| Formula | Theory | C-C distance in the transition state (breaking bond) [Å] | Magnitude of the transition state's imaginary frequency (rigid slab) [cm-1] | Net Bader charge on the adsorbate in the transition state [e] | Zero-point correction to the forward barrier [eV] |
|---|---|---|---|---|---|
| surface reaction CH$_2$C_ads → CH$_2$_ads + C$_{ads}$ over Mo(111) | rev-vdW-DF2 | 2.04 | 379 | -1.60 | -0.10 |
| scission of surface-bound CCC into surface-bound C2 and a carbon adatom on the Al/Ir termination of IrAl(110) | rev-vdW-DF2 | 1.97 | 450 | -1.70 | -0.07 |
| surface reaction CCN_ads → CN_ads + C$_{ads}$ over Ru(0001) | rev-vdW-DF2 | 1.79 | 468 | -1.04 | -0.08 |
| surface reaction CCO_ads → CO_ads + C$_{ads}$ over Rh(211) | rev-vdW-DF2 | 1.90 | 543 | -0.58 | -0.04 |